Simulation summary

MgZr3Ir2NiAlGa [Pm, monoclinic] | HSE06 (remark: doubtful: it includes the strain energy of another functional's geometry) | mixing energy relative to MgZr3Ir2NiAl2 and MgZr3Ir2NiGa2 in the Amm2 structure: -3.765 meV per atom